Calculated properties

[SOGGA] Ti2RuNi2Al5 [No. 123]: density of states within about 0.2 eV of the Fermi level = 0.605 states/eV per atom
[HSE06] TaMoN [No. 129], (110) surface, 10.8 Å thick film: density of states within about 0.2 eV of the Fermi level = 0.286 states/eV per atom